Calculated properties

1. MnFe₂CoPt₂ in No. 99: DFT (LDA) (remark: doubtful) density of electronic states g(E) within roughly 0.2 eV on either side of the Fermi level 1.266 states/eV per atom, spin polarisation near the Fermi level -17.61 %, maximum atom-resolved spin moment 2.725 μB
2. YZrAs in No. 139: hybrid DFT (HSE06) density of electronic states g(E) within roughly 0.2 eV on either side of the Fermi level 0.723 states/eV per atom
3. RhPt2B in Pmmn, (100) surface, 5.6 Å film: hybrid DFT (HSE06) (remark: doubtful: the cells may differ in a second way, such as a distortion that only some of them made, so their differences needn't come from the stated change) density of electronic states g(E) within roughly 0.2 eV on either side of the Fermi level 0.518 states/eV per atom
4. TiNiSi2, (100) film, about 11 Å thick (on the ordered crystal's own axes), with Ta for the outermost Ti: TM density of electronic states g(E) within roughly 0.2 eV on either side of the Fermi level 0.656 states/eV per atom
5. NiSe2 in P-3m1, sheet, 3 layers: optB86b-vdW density of electronic states g(E) within roughly 0.2 eV on either side of the Fermi level 0.543 states/eV per atom
6. BaNiSnGe₂ (100) surface in No. 107, 4.6 Å slab: hybrid DFT (HSE06) density of electronic states g(E) within roughly 0.2 eV on either side of the Fermi level 0.464 states/eV per atom
7. TiPt in Pnma, (001) surface, 5.4 Å film: TM density of electronic states g(E) within roughly 0.2 eV on either side of the Fermi level 0.836 states/eV per atom
8. IrIn₂ (101) surface in No. 140, 12.8 Å slab: HSEsol density of electronic states g(E) within roughly 0.2 eV on either side of the Fermi level 0.381 states/eV per atom